{"compound": "gold indium germanide (Au₅In₄Ge)", "space_group": "P1", "method": "DFT (r2SCAN)", "elastic stiffness C44 [GPa]": 9.9, "elastic stiffness C55 [GPa]": 16.2, "elastic stiffness C66 [GPa]": 14.4, "elastic stiffness C14 [GPa]": -0.1, "elastic stiffness C15 [GPa]": -1.2, "elastic stiffness C16 [GPa]": -0.5}
{"compound": "TiFeSb", "space_group": "F-43m", "method": "DFT (r2SCAN)", "elastic stiffness C11 [GPa]": 183, "elastic stiffness C12 [GPa]": 61.1, "elastic stiffness C44 [GPa]": 67.5}